compound  space group  system  theory  remark  result  experimental value
SrInP  Pnma, orthorhombic  (100) facet, 14.8-Å-thick slab  DFT (PBEsol)  -  density of states within about 0.2 eV of the Fermi level 0.419 states/eV per atom  -
HfNi$_7$Mn$_8$  Fd$\bar{3}$m, cubic  distant dopant pair  r2SCAN meta-GGA  -  shortest distance between the two Hf atoms 5.118 Å  -
InB$_2$NSb$_2$  Cm, monoclinic  -  DFT (PBEsol)  -  calculated band gap 0.00 eV  -
Ni7Zn3  C2/m  (010) surface, 5.4 Å film  HSE06 hybrid DFT  doubtful: the cells may be in different spin or electronic states, so their differences needn't come from the stated change  density of states within about 0.2 eV of the Fermi level 0.202 states/eV per atom; spin polarisation near the Fermi level 16.05 %; largest spin moment on one atom 1.012 μB  -
Ir$_5$Ni  P4/mmm, tetragonal  -  r2SCAN meta-GGA  -  lattice constant a 2.715 Å; lattice constant c 11.14 Å; density 20.62 g/cm³; mean distance to the nearest neighbour 2.645 Å; mean distance from Ni to its 12 nearest neighbours 2.627 Å  -
AgCu$_7$  Fmmm, orthorhombic  -  r2SCAN meta-GGA  -  density of states within about 0.4 eV of the Fermi level 0.286 states/eV per atom  -
Rh$_4$Zn$_3$Sb  I4/mmm, tetragonal  point defect Cd$_{Sb}$, 1 of 4 replaced  DFT (PBEsol)  -  density of states within about 0.4 eV of the Fermi level 0.329 states/eV per atom  -
NiAu2Zn  P4/mmm  neutral N interstitial, 32-atom cell  HSE12s  -  density of states within about 0.4 eV of the Fermi level 0.275 states/eV per atom  -
Ti$_5$Nb$_3$C$_4$  Cm, monoclinic  point defect V$_{Ti}^{0}$ (site 1 of 4), 24-atom supercell, elemental reference states  WC  doubtful: it includes the strain energy of another functional's geometry  formation energy 4.77 eV  -
Ag$_{12}$Ga$_3$Sn  P4/mmm, tetragonal  point defect Pb$_{Ga}$ (site 2 of 2), 1 of 6 replaced  optB86b-vdW  -  density of states within about 0.4 eV of the Fermi level 0.318 states/eV per atom  -
lithium indium diselenide  R$\bar{3}$m, rhombohedral  -  r2SCAN meta-GGA  -  lattice constant a 3.926 Å; lattice constant c 19.50 Å; density 5.355 g/cm³; mean distance to the nearest neighbour 2.776 Å; shortest distance between two atoms 2.764 Å  LiInSe2 (orthorhombic, Pna21): density = 4.47 g/cm³
Ca$_2$RuRh$_3$Si$_4$  P$\bar{4}$m2, tetragonal  point defect Ru$_{i}^{0}$, 30-atom supercell  HSE06 hybrid DFT  -  density of states within about 0.4 eV of the Fermi level 0.296 states/eV per atom  -